DFT results

ScPd5Ge [P4/mmm, #123], (001)-oriented surface
functional: r2SCAN meta-GGA
remark: on (001), S next to Ge, H to Pd
r2SCAN final-state (FS) energy of H2S split into neighbouring adsorbates: -0.98 eV

CeNiB4 [I4/mmm, #139], (111)-oriented surface
functional: r2SCAN meta-GGA
remark: on (111), S next to Ce and Ni, H to B, Ce and Ni
r2SCAN final-state (FS) energy of H2S split into neighbouring adsorbates: -1.96 eV

D024 TiPd3 [P6_3/mmc, #194], (0001)-oriented surface
functional: r2SCAN meta-GGA
remark: on the second side of (0001), next to Pd and Ti
r2SCAN final-state (FS) energy of H2S split into neighbouring adsorbates: -1.95 eV

ZrPd4Au4 [I4/mmm, #139], (110)-oriented surface
functional: r2SCAN meta-GGA
remark: on (110), S next to Pd, H to Au and Pd
r2SCAN final-state (FS) energy of H2S split into neighbouring adsorbates: -0.78 eV